Calculated properties

Compound  Case  Method  Remark  Result
bare (100) face of Si with tilted dimers in p(2×2) periodicity  one impact of a neutral 50 eV Ne atom, normal impact, in-plane distance from the aim point 1.79 Å for outermost-layer Si and 0.84 Å for Si at depth 1.4 Å, sample at 0 K, depths referenced to the topmost host atom, negative outward  r2SCAN molecular dynamics  one trajectory, not a mean  PE gain (t = 0.6 fs) 0.03 eV; PE gain (t = 3.6 fs) 0.17 eV; PE gain (t = 6.6 fs) 0.71 eV; PE gain (t = 9.6 fs) 2.15 eV; PE gain (t = 12.6 fs) 5.03 eV; PE gain (t = 15.8 fs) 10.39 eV
Si0.5Ge0.5(100)-(2×1), with one H on each dimer atom, then modified (H replaced by Cl: 0.8 per nm²)  recoil ejection of SiCl from the surface, kick along the outward normal to the group SiCl as a whole, which has 3 Si-Ge bonds to the surface and whose Si lies 1.94 Å below the highest atom, 1.22 nm² cell at 0 K, one trajectory after a recoil of 8.045 eV  r2SCAN molecular dynamics  -  PE gain (t = 128.96 fs) 6.34 eV; PE gain (t = 164.16 fs) 6.33 eV
(110) surface of tungsten, initially bare, with 3.5 hydrogen atoms added per square nanometer  recoil ejection of W from the surface, kick along the outward normal to W, 10 W-W and 1 W-H bonds to the surface, 1.06 Å below the highest atom, 0.85 nm² cell at 0 K, one trajectory at 11.21 eV recoil  r2SCAN molecular dynamics  -  PE gain (t = 162.07 fs) 9.66 eV; PE gain (t = 209.6 fs) 9.81 eV; PE gain (t = 264.87 fs) 10.09 eV
aminated monoclinic HfO$_2$(001) with 3.8 bridging NH$_2$ and 3.8 bridging OH per nm²  recoil ejection of O from the surface, 11.03 eV O recoil perpendicular to and away from the surface, site 1.25 Å below the outermost atom, 2 O–Hf surface bonds, cell area 1.06 nm², 0 K, one run  r2SCAN molecular dynamics  -  PE gain (t = 4.78 fs) 1.61 eV; PE gain (t = 10.22 fs) 4.36 eV; PE gain (t = 15.69 fs) 6.21 eV; PE gain (t = 23.75 fs) 7.69 eV; PE gain (t = 32.74 fs) 8.50 eV; PE gain (t = 43.24 fs) 8.88 eV
m-ZrO$_2$(-111) (bare, then O exchanged for 2 Cl, 0.8/nm²)  recoil ejection of Cl from the surface, 6.208 eV Cl recoil perpendicular to and away from the surface, site 0.16 Å below the outermost atom, 2 Cl–Zr surface bonds, cell area 1.33 nm², 0 K, one run  r2SCAN molecular dynamics  -  PE gain (t = 9.18 fs) 0.61 eV; PE gain (t = 19.38 fs) 1.64 eV; PE gain (t = 28.8 fs) 2.41 eV; PE gain (t = 41.38 fs) 3.14 eV; PE gain (t = 55.44 fs) 3.67 eV; PE gain (t = 68.3 fs) 4.02 eV
uncovered Ru(0001) substrate  one impact of a neutral 75 eV Ar atom, incident perpendicular to a 0 K slab, targeted 0.1 Å from the middle of the widest opening between the top atoms, undeflected path passing 1.46 Å from one top Ru atom and 1.58 Å from another, depths positive below and negative above the uppermost host atom  r2SCAN molecular dynamics  one trajectory, not a mean  PE gain (t = 112.4 fs) 51.96 eV; PE gain (t = 154.4 fs) 37.31 eV; PE gain (t = 664 fs) 14.03 eV
β-Si3N4(0001) with 6.0 F and 6.0 NH per nm²  one impact of a neutral 50 eV Ar atom, incident along the normal, aimed at a point 0.1 Å from the highest Si atom, on a line that passes 0.93 Å from F 1.1 Å above the top and 0.10 Å from Si 0.1 Å below the top, slab at 0 K, depths below the host's highest atom, negative above it  r2SCAN molecular dynamics  one trajectory, not a mean  PE gain (t = 151 fs) 21.08 eV; PE gain (t = 231.6 fs) 15.83 eV
(111) surface of copper, initially bare, with 1.5 hydrogen atoms added per square nanometer  recoil ejection of CuH from the surface, 4.856 eV outward recoil normal to the surface applied to all of CuH including shared ligands, one trajectory, 9 Cu-Cu and 2 H-Cu bonds to the surface, Cu 0.96 Å below the highest atom, A = 0.66 nm², T = 0 K  r2SCAN molecular dynamics  -  PE gain (t = 145.28 fs) 4.23 eV; PE gain (t = 192.39 fs) 4.35 eV
rearranged form of amorphous Al2O3 with F  one impact of a neutral 5 eV H atom, incident along the normal, aimed at a point 0.1 Å from the highest Al atom, on a line that passes 0.84 Å from F 1.3 Å above the top and 0.10 Å from Al at the top, slab at 0 K, depths below the host's highest atom, negative above it  r2SCAN molecular dynamics  one trajectory, not a mean; a learned potential made the glass  PE gain (t = 0.3 fs) -0.01 eV; PE gain (t = 2.3 fs) 0.01 eV; PE gain (t = 4.4 fs) 0.22 eV; PE gain (t = 6.5 fs) 0.98 eV; PE gain (t = 9.1 fs) 2.09 eV; PE gain (t = 11.4 fs) 2.35 eV
half-monolayer O on Mo(110), (2×1) structure with O in threefold-coordinated hollow sites  one impact of a neutral 25 eV Xe atom, normal incidence, aimed 0.1 Å from the highest Mo atom, on a line passing 1.77 Å from O 1.1 Å above the top and 1.78 Å from O 1.1 Å above the top, slab at 0 K, depth measured below the host's highest atom, negative above it  r2SCAN molecular dynamics  one trajectory, not a mean  PE gain (t = 1.3 fs) -0.05 eV; PE gain (t = 11.6 fs) -0.01 eV; PE gain (t = 22.3 fs) 0.45 eV; PE gain (t = 33.3 fs) 2.24 eV; PE gain (t = 45.2 fs) 8.66 eV; PE gain (t = 51 fs) 13.00 eV